Computed values

formula, case, theory, remark, "shortest distance across the vacancy, Ga-Ga (charge state +2) [Å]", "largest Hirshfeld spin of one atom, on Ga (charge state +2) [μB]"
N vacancy near the interface of a Si3N4 layer on the polar faces of GaN, "GaN (000-1) N-face against Si3N4, interface 2, 6.0 Å into GaN, site bonded to 4 Ga", hybrid DFT (HSE06), one site in one model, 3.48, 0.17